Simulation summary

Within HSE06, the Si–N complex ($\mathrm{Si_{La}}$–$\mathrm{N_{O}}$) in A-type lanthanum sesquioxide (+1 charge state, spin-1/2, at the O site with 6 La neighbors at an average distance of 2.73 Å, near-Cs symmetry) (remark: this charge is never the stable one) is found to have an integrated spin density summed over all La sites of 0.05 electrons, an integrated spin density summed over all N sites of 0.89 electrons, an integrated spin density summed over all O sites of 0.06 electrons and an integrated spin density summed over all Si sites of 0.00 electrons.